CsV3O6(SeO3)2 (P63), temperature: 300 K
functional: DFT (r2SCAN)
median MFP of heat-carrying phonons: 23 nm
v_median of heat-carrying phonons: 1.8 km/s
median τ of heat-carrying phonons: 11 ps